{"compound": "Hf4Zr2C3N3", "space_group": "Cm", "system": "-2.4% biaxial strain in the (010) plane", "method": "DFT (PBE)", "longest Zr bond length in the first coordination shell [Å]": 2.356, "perpendicular strain ε⊥ along the (010) normal [%]": 1.375}
{"compound": "NiPt", "space_group": "Pm-3m", "method": "MACE-MPA-0 (machine-learned potential)", "V/N [Å^3/atom]": 13.5}